Calculated properties

| Crystal | Symmetry | Theory | Rigidity modulus [GPa] | E [GPa] |
|---|---|---|---|---|
| TiAsTe | Immm | r2SCAN | 70 | 165 |
| K2La2O(BO3)2 | P21/c | r2SCAN | 37 | 96 |
| AlCuTm | P-62m | r2SCAN | 48 | 123 |
| scheelite-type BaO<sub>4</sub>W | I4<sub>1</sub>/a | r2SCAN | 26 | 69 |